First-principles data

compound	symmetry	case	functional	remark	result	measured
InNiO<sub>3</sub>	R3c	-	PBEsol+DMFT	-	largest lasting moment of a d shell in the paramagnet 0.711 μB; largest instantaneous moment of a d shell 1.408 μB; mass enhancement of the quasiparticles 2.835	-
ordered AgCl<sub>0.5</sub>Br<sub>0.5</sub>(010) slab	Fmm2	11.8 Å film	LDA	doubtful: it includes the strain energy of another functional's geometry	surface energy 0.2 J/m2	-
monoclinic CaGe<sub>2</sub>O<sub>5</sub>	-	Ga at the Ge position (GaGe) (6-fold site), 1 in 8	DD-PBE0	-	net spin moment of the cell 1 μB	-
FeGaAl	I4mm	-	SevenNet-l3i5 (machine-learned potential)	-	lowest optical phonon at the zone centre (negative if imaginary) 181.0 cm⁻¹	-
LuF<sub>3</sub>	Pm-3m	neutral Cu interstitial defect (Cu<sub>i</sub>), 32-atom cell	GGA-PBEsol	doubtful: two programs disagree under PBEsol	largest spin moment on one atom 0.540 μB	-
La<sub>2</sub>GaSb<sub>4</sub>	P-4m2	neutral B interstitial defect (B<sub>i</sub>), 28-atom cell	r²SCAN	-	largest shift of a host atom 0.388 Å	-
CaV2O6	C2/m	Te substituting for V, 25% Te	GGA-PBEsol	-	lattice constant a 10.12 Å; lattice constant b 3.717 Å; lattice constant c 7.251 Å; mean distance from the doped site to its 5 nearest neighbours 1.987 Å	-
TiPt<sub>8</sub>	I4/mmm	Li at the Pt position (LiPt) (next to 11 Pt and 1 Ti), 12.5% Li	PBEsol+DMFT	-	largest lasting moment of a d shell in the paramagnet 0.048 μB; largest instantaneous moment of a d shell 1.544 μB	-
LaPd<sub>5</sub>Al<sub>2</sub>(100) slab	I4/mmm	10.4 Å film	GGA-PBEsol	-	work function 4.2 eV	-
MnAsSe2S2	P-1	-	rev-vdW-DF2	-	formation energy -0.3 eV/atom	-
Ta<sub>3</sub>Mo(100) slab	Pmma	4.6 Å film	vdW-DF-cx	doubtful: it includes the strain energy of another functional's geometry	surface energy 3.1 J/m2	-
InAl2As3	P1	Cd substituting for In (site 2 of 2), 1 in 4	r²SCAN	-	lattice constant a 4.062 Å; lattice constant b 7.166 Å; lattice constant c 10.91 Å; mean distance from the doped site to its 4 nearest neighbours 2.605 Å; change in volume per atom -0.286 %	-
Al<sub>4</sub>Hf<sub>2</sub>NbC<sub>6</sub>	R-3m	In at the Al position (InAl) (4-fold site), 1 in 16	r²SCAN	-	density of states within about 0.4 eV of the Fermi level 0.174 states/eV per atom	-
ordered W<sub>0.6</sub>Mo<sub>0.4</sub>Ge<sub>0.2</sub>Si<sub>1.8</sub>	Fmm2	neutral vacancy on the W sublattice (VW) (next to 10 Si), 45-atom cell	HSE	-	density of states within about 0.4 eV of the Fermi level 0.082 states/eV per atom	-
Sc4C2SbP	P-6m2	Sn substituting for Sb, 1 in 4	r2SCAN-L	doubtful: it includes the strain energy of another functional's geometry	substitution energy 0.3 eV	-
BaAu<sub>3</sub>Ga<sub>2</sub>	P6/mmm	neutral Ga antisite on the Ba site (GaBa), 36-atom cell	GGA-PBEsol	-	density of states within about 0.4 eV of the Fermi level 0.395 states/eV per atom	-
ScZr<sub>2</sub>Zn<sub>5</sub>(100) slab	I4/mmm	4.4 Å film	HSE	-	work function 3.9 eV	-
Ti3PtSe6	R-3	neutral Ti vacancy (site 2 of 2), 30-atom cell	HSE	-	density of states within about 0.4 eV of the Fermi level 0.371 states/eV per atom	-
Ti<sub>3</sub>C<sub>2</sub>O	C2/m	vanadium at the Ti position (site 1 of 2), 1 in 18	HSE	-	substitution energy 1.2 eV	-
BaIrPdO<sub>6</sub>	P312	-	GGA-PBEsol	-	elastic constant C13 63.51 GPa; elastic constant C33 99.43 GPa; elastic constant C44 33.85 GPa; largest spin moment on one atom 0.998 μB; Poisson's ratio (Hill average) 0.340; longitudinal speed of sound in a polycrystal 4.578 km/s	-
SnPtS<sub>2</sub>Te<sub>2</sub>	Pm	-	rev-vdW-DF2	-	calculated gap between filled and empty levels 0.000 eV	-
PdAg<sub>5</sub>Sn<sub>2</sub>	P3m1	neutral Sn interstitial (Sn<sub>i</sub>), 32-atom cell, from the pure elements	GGA-PBEsol	doubtful: the cell, or its vacuum, may be too small for this result	formation energy 1.9 eV	-
ZnO(100) slab	Pnma	19.8 Å film	r²SCAN	-	electron affinity 4.7 eV	ZnO (wurtzite, P63mc): electron affinity 4.35 eV
Zr<sub>3</sub>Mn<sub>3</sub>Ge<sub>2</sub>Si(10-10) slab	P-62m	17.0 Å film	HSEsol	-	density of states within about 0.2 eV of the Fermi level 0.274 states/eV per atom; spin polarisation near the Fermi level -6.94 %; largest spin moment on one atom 3.780 μB	-